When polar orthorhombic Hf0.5Zr0.5O2 (space group 29) with cation-site Gd at 6.25% and compensating O vacancies on 1.56% of the O sublattice (biaxially strained (+2%) (111) film, one Hf15Zr15Gd2O63 special quasi-random supercell, monodomain state, direction 1 the long axis and direction 3 the polar axis, with P measured from fluorite) is calculated with r2SCAN+rVV10, the e33 (clamped-ion) is 0.57 C m⁻², the ion-relaxation contribution to e33 is -2.05 C m⁻² and the clamped-ion elastic constant C33 is 411 GPa.
We ran HISS on a single oxygen vacancy co-decorated with H and F near the amorphous Al2O3/amorphous InGaZnO4 heterointerface (z = 0.6 Å into amorphous Al2O3, with z = 0 at interface 1) (remark: one site in one model; shallow levels aren't counted) and found that its only stable charge state within the gap of amorphous InGaZnO4 is 2 e.
When the reaction N-H* + HfCp2Me2 → N-Hf(C5H5)Me2* + CpH (HfCp2Me2 = bis(cyclopentadienyl)dimethylhafnium) on AlN(0001) with a mixed 3:1 NH2:NH3 termination, one group on every top Al atom (1.00 nm² supercell) is calculated with optB88-vdW//r2SCAN+rVV10 (remark: not checked against measurements; other bonds change too; the polar slab has an unscreened field), the adsorbed-product state energy with respect to the isolated reactants is -0.42 eV, the ΔE_r for non-interacting reactants going to non-interacting products is 0.14 eV and the E_des of the gaseous product is 0.56 eV.
We ran r²SCAN on the molecular O2 interstitial defect in amorphous GaZnO (Ga/Zn = 1/5) (charge -2, as a peroxide ion, with O bonded to Zn at 1.97 Å, Zn at 2.08 Å, and O bonded to Zn at 2.00 Å, Zn at 2.11 Å) (remark: a learned potential made the glass) and found that its bond distance R_O–O is 1.503 Å, its ω_max of the defect (harmonic, host fixed) is 838 cm-1 and its mean q_Bader of that O is -0.72 e.
When the gas-phase reaction Zr(MeCp)(OiPr)3 → Zr(MeCp)(OH)(OiPr)2 + propene is calculated with r2SCAN-D4//PBE0-D3(BJ) (remark: not checked against measurements), the ΔH(298 K) of reaction is 75.7 kJ mol⁻¹.
When a free-standing Hf0.5Zr0.5O2 slab (parent phase: polar orthorhombic Pca21, orientation: (001), cation layers: 5) (polar axis: c, ordering: alternate Hf and Zr planes, adsorbates: none, face labels: by as-cut polarization) is calculated with one-shot HSE06 on r2SCAN+rVV10 orbitals and geometries (remark: not checked against measurements; the film left that phase as it relaxed, and what it became depends on the search; the k-mesh can miss a band edge), the ionisation energy of the positively polarised face is 8.14 eV, the IP on the negative side of the polarization is 8.09 eV, the E_ea (positively polarised face) is 2.83 eV, the EA of the negatively polarized surface is 2.79 eV and the computed band gap (counting any surface states) is 5.3 eV.
We ran LAK on r2SCAN geometries on a Ga atom (bonded to 4 O at 1.82 to 1.85 Å) in a-In–Ga–Zn–O with cation ratio In:Ga:Zn = 2:1:1 (defect-free, melt-quenched sample 4) (remark: such values missed their lab check; a learned potential made the glass) and found that its nuclear quadrupole coupling constant C_Q of ⁷¹Ga is -7.5 MHz.
We ran GGA-PBEsol on the band of the Ga-N stretch of NH3 bonded to Ga (3 modes per cell) on (3 NH2 + NH3)/GaN(0001) with one adsorbate atop every surface Ga (cell area 1.0 nm²) (remark: the slab has an unscreened polarization field) and found that its intensity-weighted mean harmonic frequency is 476 cm-1.
When Ir(acac)(CO)2 + BH3 → IrH(CO)2 + BH2OC(CH3)(CHC(CH3)(O)) (ligand exchange, gas phase) (acac: acetylacetonate) is calculated with ωB97M-V//ωB97X-D3(BJ) (remark: not checked against measurements), the molar reaction enthalpy Δ_rH at T = 298 K is 8.6 kJ mol⁻¹, the Gibbs free energy of reaction at 100 °C and 1 bar is -7.5 kJ mol⁻¹, the Gibbs free energy of reaction at 200 °C and 1 bar is -12.3 kJ mol⁻¹, the Gibbs free energy of reaction at 300 °C and 1 bar is -17.1 kJ mol⁻¹ and the Gibbs free energy of reaction at 400 °C and 1 bar is -21.9 kJ mol⁻¹.
We ran RPBE on HCHO on clean W(110) (associative (non-dissociative) adsorption at 0.88 nm⁻²) and found that its shortest bond length between an O atom of the adsorbate and an W atom of the surface is 2.09 Å.
We ran r2SCAN+rVV10 on ZrCl4 adsorbed on β-Si3N4(0001) with 6.0 F and 6.0 NH per nm² (coverage 0.67 per nm², intact) and found that its net charge of the adsorbed species by Bader partitioning is 0.03 e and its change in vacuum level on adsorption is 0.43 eV.
When an O atom (bonded to 1 Ga and 3 Zn; 3.87 Å from the defect) at an O vacancy holding two H (charge +2; as one H on metal and a hydroxyl; the missing O was bonded to 2 Ga and 1 Zn; nearest metals Ga at 1.8 Å, Zn at 1.9 Å, Ga at 2.0 Å, Ga at 3.2 Å and Ga at 3.4 Å) in a-In–Ga–Zn–O with cation ratio In:Ga:Zn = 1:1:4 is calculated with r²SCAN (remark: such values missed their lab check; a learned potential made the glass), the ¹⁷O C_Q is 1.68 MHz and the EFG asymmetry parameter η is 0.76.
When SiH3 on the (110) surface of molybdenum precovered with 1.7 (CH3)3CN species per nm² (surface cell area 1.75 nm²) is calculated with rev-vdW-DF2 (remark: an adsorbed state may be short-lived), the net charge of the adsorbed species by Bader analysis is -0.55 e, the adsorption-induced work function change is 0.01 eV and the largest harmonic frequency of the adsorbed species is 2094 cm-1.
We ran harmonic transition-state theory on optB88-vdW//rev-vdW-DF2 on hydrogen transfer from adsorbed hfac to the Rh(111) surface to form CF3C(O)CC(CF3)O* + H* (hfac: hexafluoroacetylacetonate) (remark: the same calculation in rev-vdW-DF2 missed its lab check on barriers) and found that its log10 of the forward rate constant in s⁻¹ at 200 °C is 5.0, its log10 of the forward rate constant in s⁻¹ at 300 °C is 6.5, its log10 of the forward rate constant in s⁻¹ at 400 °C is 7.6 and its log10 of the reverse reaction rate per site in s⁻¹ at unit coverages and 300 °C is 6.9.
We ran transition-state theory on optB88-vdW//r2SCAN+rVV10 on the reaction BuSH → SBu* + H* (by S-H scission, opening one of the surface's Si-O bonds; BuSH = butanethiol) on SiO2 (amorphous, dried, strained exposed Si, 1.4 free OH/nm²) (1.45 nm² periodic slab, gas held at 10 Pa) (remark: r2SCAN+rVV10 missed its lab check on sticking probabilities; one patch of a glass that a learned potential made; the product can fall back, so it assumes a further step that takes 1 s; the slab has a lower form) and found that its log10 of the net turnover frequency in s⁻¹ at 150 °C, neglecting competing reactions is 4.4, its log10 of the net turnover frequency in s⁻¹ at 250 °C, neglecting competing reactions is 4.2, its log10 of the net turnover frequency in s⁻¹ at 350 °C, neglecting competing reactions is 1.7 and its log10 of the net turnover frequency in s⁻¹ at 450 °C, neglecting competing reactions is -0.4.
We ran HSE on a substitutional Mo impurity at the Si site in zinc-blende CSi (remark: less sure for a partly filled d or f shell) and found that its (2+/+) defect level above the top of the valence band is 0.64 eV, its (2+/+) defect level below the bottom of the conduction band is 1.58 eV, its (+/0) defect level above the top of the valence band is 1.28 eV and its donor ionization energy (+/0) is 0.95 eV.
We ran r2SCAN+rVV10 on an O vacancy near the interface of amorphous Al2O3 on amorphous InGa3Zn2O8 (6.7 Å into the amorphous InGa3Zn2O8 from interface 2, total charge 0, reaction: the O vacancy + H2 → 2 H on its cations) (remark: one path at one site in one model; not checked against measurements) and found that its E_a,fwd is 1.14 eV, its reverse reaction barrier is 0.83 eV and its reaction energy, ΔE is 0.31 eV.
When the band of the Mg-O stretch of OH bonded to three Mg (2 modes per cell) at the reacting site after the step O-H* + MoO2Cl2 → O-MoO2Cl* + HCl on hydroxylated MgO(111), with 13.1 bridging OH per nm² (cell area 0.9 nm²) is calculated with r2SCAN+rVV10 (remark: the product may have lower forms; less sure, as it couples to atoms that were held), the contribution of the assigned motion to the band is 46 %.
We ran scalar-relativistic r2SCAN on an isolated system of one neutral neon atom and one neutral rubidium atom (lowest of the calculated electronic states) and found that its HOMO eigenvalue at an interatomic distance of 1.1 Å is -2.48 eV, its HOMO eigenvalue at an interatomic distance of 1.2 Å is -2.47 eV, its HOMO eigenvalue at an interatomic distance of 1.3 Å is -2.45 eV, its HOMO eigenvalue at an interatomic distance of 1.4 Å is -2.41 eV, its HOMO eigenvalue at an interatomic distance of 1.5 Å is -2.38 eV and its HOMO eigenvalue at an interatomic distance of 1.6 Å is -2.36 eV.
We ran ωB97M-V//ωB97X-D3(BJ) on the gas-phase dissociation Ga(CF3)3⁺ → Ga(CF3)2⁺ + CF3 (remark: not checked against measurements) and found that its energy of dissociation at 0 K is 0.55 eV.
We ran r2SCAN+rVV10 on tetragonal P42/nmc ZrO2 with Ce substituting 6.25% of the cations (polar-phase (111) in-plane lattice, ε_∥ = +1%, this phase in its lowest-energy epitaxial orientation, single quasirandom Zr30Ce2O64 supercell) and found that its volume per cation site is 34.37 Å³ and its in-plane film stress, averaged over the two in-plane directions (tensile > 0) is 2.6 GPa.
When Br on O's site in rutile TiO2 (P42/mnm) is calculated with r2SCAN with HSE06 band edges (remark: a further charge may be stable; this method missed its lab check), the most positive stable charge state is 1 e and the q_min (lowest stable charge state) is 0.00 e.
When B on Ta's site in B-Ta2O5 (C2/c) is calculated with r²SCAN (remark: this charge state isn't settled), the local magnetic moment on the B atom in charge state +3, within its PAW sphere is 0.00 μ_B and the local magnetic moment on the B atom in charge state +1, within its PAW sphere is -0.01 μ_B.
We ran PBE0-D4//rev-vdW-DF2 on gaseous In2(OtBu)6 in the saturated vapor over solid In2(OtBu)6 (molecular crystal, space group P-1, 1 formula unit per primitive cell, an ordered model of a disordered crystal) (remark: the same calculation in rev-vdW-DF2 missed its lab check on differences between like compounds; melting and decomposition are ignored; this method overstates metal-organics' vapor pressures, on average over tenfold; a very soft mode may overstate the entropy and pressure) and found that its mole fraction in the saturated vapor at a total pressure of 1 Torr is 1.